{"formula": "hydroxylated (-111) surface of monoclinic HfO₂ with 2.3 terminal and 2.3 bridging OH groups per nm²", "case": "C atom (in C6H17HfN2; bonded to 2 H, N and C; one of 2 alike) of the adsorbed product of the step O-Hf(NEtMe)3* → O-HfH(NEtMe)2* + MeN=CHMe (earlier: Hf(NEtMe)4 binds at O-H and loses NEtMe as HNEtMe), adsorbate coverage of 0.76 per nm²", "xc": "PBEsol ΔSCF on r²SCAN+rVV10 geometries", "remark": "its lab check passed, but had no case like this; the product may have lower forms", "core-level C 1s binding energy (from the vacuum level of the adsorbate-free surface, calibrated to one measured line) [eV]": 290.66}
{"formula": "α-cristobalite SiO₂(101) with 4.9 Q³ silanols/nm²", "case": "C atom (in C4H11NSi; bonded to 3 H and C; one of 2 alike) of the adsorbed product of the step O-SiH2(NEt2)* + H → O-SiH(NEt2)* + H2 (earlier: SiH2(NEt2)2 binds at O-H and loses NEt2 as HNEt2), adsorbate coverage of 0.61 per nm²", "xc": "r²SCAN ΔSCF on r²SCAN+rVV10 geometries", "remark": "its lab check passed, but had no case like this; the product may have lower forms", "core-level C 1s binding energy (from the vacuum level of the adsorbate-free surface, calibrated to one measured line) [eV]": 290.33}
{"formula": "bare, unpassivated (110) RuAl", "case": "C atom (bonded to 3 H and N, and to Ru of the surface; one of 2 alike) of intact adsorbed Sn(NMe2)4, adsorbate coverage of 1.00 per nm²", "xc": "PBEsol ΔSCF on r²SCAN+rVV10 geometries", "remark": "its lab check passed, but had no case like this; partly dissociated, with a bond stretched by over 18%; at best metastable, as a reacted form is lower", "core-level C 1s binding energy (from the Fermi level, calibrated to one measured line) [eV]": 285.24}
{"formula": "Ir(111) slab with a p(2×2) array of O adatoms in threefold fcc positions (¼ monolayer)", "case": "C atom (bonded to 2 H and 2 C; one of 2 alike) of intact adsorbed (1,3-cyclohexadiene)(methylcyclopentadienyl)iridium, adsorbate coverage of 0.98 per nm²", "xc": "r²SCAN ΔSCF on r²SCAN+rVV10 geometries", "remark": "its lab check passed, but had no case like this; the hole is probably overscreened in this small cell", "core-level C 1s binding energy (from the Fermi level, calibrated to one measured line) [eV]": 284.44}
{"formula": "β-Si₃N₄(0001) termination carrying 6.0 NH₂ + 6.0 NH per nm²", "case": "C atom (in C10H24N3W; bonded to 3 H and C; one of 6 alike) of the adsorbed product of the step N-H* + W(NtBu)2(NMe2)2 → N-W(NtBu)2(NMe2)* + HNMe2, adsorbate coverage of 0.67 per nm²", "xc": "PBEsol ΔSCF on r²SCAN+rVV10 geometries", "remark": "its lab check passed, but had no case like this; the product may have lower forms", "core-level C 1s binding energy (from the vacuum level of the adsorbate-free surface, calibrated to one measured line) [eV]": 289.04}
{"formula": "bare NiAl(110)", "case": "C atom (in C5O5W; bonded to O and W, and to Ni of the surface) of reacted W(CO)6 (split into C5O5W (on Al and Ni) and CO (on Ni)), coverage 1.08 per nm²", "xc": "PBEsol ΔSCF on r²SCAN+rVV10 geometries", "remark": "its lab check passed, but had no case like this; other products may be lower", "core-level C 1s binding energy (from the Fermi level, calibrated to one measured line) [eV]": 285.63}
{"formula": "bare, unpassivated (10-10) AlN", "case": "C atom (bonded to 3 H and C; one of 2 alike) of intact adsorbed acetylacetone (enol), adsorbate coverage of 1.08 per nm²", "xc": "HSE06 ΔSCF on r²SCAN+rVV10 geometries", "remark": "its lab check passed, but had no case like this; at best metastable, as a reacted form is lower", "core-level C 1s binding energy (from the vacuum level of the adsorbate-free surface, calibrated to one measured line) [eV]": 290.09}
{"formula": "Si₀.₅Ge₀.₅(100)-(2×1) with the dangling bond of every dimer atom saturated by one H", "case": "C atom (in C6H18N3Zr; bonded to 3 H and N; one of 6 alike) of the adsorbed product of the step Si-H* + Zr(NMe2)4 → Si-Zr(NMe2)3* + HNMe2, adsorbate coverage of 0.82 per nm²", "xc": "HSE06 ΔSCF on r²SCAN+rVV10 geometries", "remark": "its lab check passed, but had no case like this; one random arrangement of the alloy; the product may have lower forms", "core-level C 1s binding energy (from the vacuum level of the adsorbate-free surface, calibrated to one measured line) [eV]": 290.89}
{"formula": "bare Co(0001) surface", "case": "C atom (in C5MoO5; bonded to O and Mo, and to Co of the surface) of reacted Mo(CO)6 (split into C5MoO5 (on Co) and CO (on Co)), adsorbate coverage of 1.19 per nm²", "xc": "RPBE ΔSCF on r²SCAN+rVV10 geometries", "remark": "its lab check passed, but had no case like this; other products may be lower", "core-level C 1s binding energy (from the Fermi level, calibrated to one measured line) [eV]": 285.48}
{"formula": "Ru(0001)-(2×2) with 0.25 ML of O in hcp sites", "case": "C atom (bonded to 3 H and N; one of 2 alike) of intact adsorbed 1,3-dimethylimidazol-2-ylidene, adsorbate coverage of 0.99 per nm²", "xc": "PBEsol ΔSCF on r²SCAN+rVV10 geometries", "remark": "its lab check passed, but had no case like this; a bond of the surface opens", "core-level C 1s binding energy (from the Fermi level, calibrated to one measured line) [eV]": 286.10}
{"formula": "bare Cu(111) surface", "case": "C atom (bonded to 2 H and 2 C; one of 2 alike) of intact adsorbed BuSH, adsorbate coverage of 1.14 per nm²", "xc": "RPBE ΔSCF on r²SCAN+rVV10 geometries", "remark": "its lab check passed, but had no case like this; the hole is probably overscreened in this small cell", "core-level C 1s binding energy (from the Fermi level, calibrated to one measured line) [eV]": 285.01}
{"formula": "bare Rh(111) surface", "case": "C atom (bonded to H and 2 C, and to Rh of the surface; one of 6 alike) of intact adsorbed benzene, adsorbate coverage of 1.01 per nm²", "xc": "PBEsol ΔSCF on r²SCAN+rVV10 geometries", "remark": "its lab check passed, but had no case like this", "core-level C 1s binding energy (from the Fermi level, calibrated to one measured line) [eV]": 284.36}
{"formula": "bare amorphous InGaZnO4", "case": "C atom (bonded to H, N and 2 C; one of 2 alike) of intact adsorbed SiH3(NiPr2), coverage 0.86 per nm²", "xc": "HSE06 ΔSCF on r²SCAN+rVV10 geometries", "remark": "its lab check passed, but had no case like this; one small patch, and a learned potential made the glass; partly dissociated, with a bond stretched by over 18%; at best metastable, as a reacted form is lower; a bond of the surface opens", "core-level C 1s binding energy (from the vacuum level of the adsorbate-free surface, calibrated to one measured line) [eV]": 292.16}
{"formula": "bare W(110) surface", "case": "C atom (bonded to 2 H, C and S) of intact adsorbed EtSH, adsorbate coverage of 0.88 per nm²", "xc": "r²SCAN ΔSCF on r²SCAN+rVV10 geometries", "remark": "its lab check passed, but had no case like this; at best metastable, as a reacted form is lower", "core-level C 1s binding energy (from the Fermi level, calibrated to one measured line) [eV]": 285.09}
{"formula": "amorphous Al2O3 with 7.2 OH per nm²", "case": "C atom (in C2H5; bonded to 3 H and C) of reacted ZnEt2 (split into C2H5Zn (on O) and C2H5 (on Al)), coverage 0.45 per nm²", "xc": "PBEsol ΔSCF on r²SCAN+rVV10 geometries", "remark": "its lab check passed, but had no case like this; one small patch, and a learned potential made the glass; the surface is metastable, as it has a lower form; other products may be lower", "core-level C 1s binding energy (from the vacuum level of the adsorbate-free surface, calibrated to one measured line) [eV]": 289.47}
{"formula": "bare monoclinic-phase ZrO₂ (-111) substrate", "case": "C atom (in C9H24HfN3; bonded to 3 H and C; one of 3 alike) of the adsorbed product of the step Hf(NEtMe)4 → Hf(NEtMe)3* + NEtMe*, adsorbate coverage of 0.75 per nm²", "xc": "HSE06 ΔSCF on r²SCAN+rVV10 geometries", "remark": "its lab check passed, but had no case like this; the product may have lower forms", "core-level C 1s binding energy (from the vacuum level of the adsorbate-free surface, calibrated to one measured line) [eV]": 289.97}
{"formula": "bare, unpassivated NiSi(010) (space group No. 62, Pnma setting, b shortest)", "case": "C atom (bonded to O and Mo, and to Si and Ni of the surface) of intact adsorbed Mo(CO)6, adsorbate coverage of 0.89 per nm²", "xc": "r²SCAN ΔSCF on r²SCAN+rVV10 geometries", "remark": "its lab check passed, but had no case like this; the thin slab distorts; the surface is metastable, as it has a lower form; at best metastable, as a reacted form is lower; a bond of the surface opens", "core-level C 1s binding energy (from the Fermi level, calibrated to one measured line) [eV]": 284.04}
{"formula": "gaseous 1-isopropylcyclopentadiene (iPrCpH)", "case": "C atom (bonded to H and 2 C; C-C 1.35 to 1.50 Å), isolated gas-phase molecule", "xc": "r²SCAN ΔSCF on r²SCAN+rVV10 geometries", "core-level C 1s binding energy (from the vacuum level, calibrated to one measured line) [eV]": 289.63, "core-level C 1s binding-energy shift (relative to C bonded to 4 H in gaseous CH4) [eV]": -1.21, "initial-state part of the C 1s shift (relative to C bonded to 4 H in gaseous CH4) [eV]": 0.35, "final-state (screening) part of the C 1s shift (relative to C bonded to 4 H in gaseous CH4) [eV]": -1.56}
{"formula": "bare, unpassivated (100) TiN", "case": "C atom (in C4F5; bonded to 2 C, and to Ti of the surface) of reacted hexafluorobutadiene (split into C4F5 (on Ti) and F (on Ti)), adsorbate coverage of 0.86 per nm²", "xc": "RPBE ΔSCF on r²SCAN+rVV10 geometries", "remark": "its lab check passed, but had no case like this; other products may be lower", "core-level C 1s binding energy (from the Fermi level, calibrated to one measured line) [eV]": 284.06}
{"formula": "diamond(100)-(2×1), with one H on each dimer atom", "case": "surface C atom (bonded to H and 3 C; level with the surface's top heavy atom; one of 16 alike)", "xc": "PBEsol ΔSCF on r²SCAN+rVV10 geometries", "core-level C 1s binding energy (from the vacuum level, calibrated to one measured line) [eV]": 288.56, "core-level C 1s binding-energy shift (relative to the substrate's own line) [eV]": 0.08}
{"formula": "Si(100)-(2×1), with one H on each dimer atom", "case": "C atom (in C7H7O; bonded to 3 C) of reacted benzaldehyde (turned into C7H7O (with H from the slab, on Si)), coverage 0.85 per nm²", "xc": "PBEsol ΔSCF on r²SCAN+rVV10 geometries", "remark": "its lab check passed, but had no case like this; other products may be lower", "core-level C 1s binding energy (from the vacuum level of the adsorbate-free surface, calibrated to one measured line) [eV]": 289.42}
{"formula": "bare Al(111) surface", "case": "C atom (in C2H6N; bonded to 3 H and N; one of 2 alike) of the adsorbed product of the step SiMe3* → SiMe2* + Me* (earlier: SiMe3(NMe2) dissociates at its bond to NMe2), adsorbate coverage of 0.91 per nm²", "xc": "RPBE ΔSCF on r²SCAN+rVV10 geometries", "remark": "its lab check passed, but had no case like this; the product may have lower forms", "core-level C 1s binding energy (from the Fermi level, calibrated to one measured line) [eV]": 285.74}
{"formula": "a-HfO₂/a-SiO₂ between TiN(001) electrodes with 1.7 extra O atoms per nm²", "case": "added C atom (bonded to 1 Ti at 1.87 Å and 2 Hf at 2.00 to 2.08 Å; 2.1 Å into the amorphous HfO2 from the electrode's outer plane) at C on O's site (2.1 Å into the amorphous HfO2 from the electrode's outer plane) in a stack", "xc": "PBEsol ΔSCF on r²SCAN geometries", "remark": "atoms' shifts narrowly missed their lab check; one small model of the interface; includes a wider rearrangement of the stack; the oxide's binding energies are probably too high", "core-level C 1s binding energy (from the Fermi level, calibrated to one measured line) [eV]": 281.01}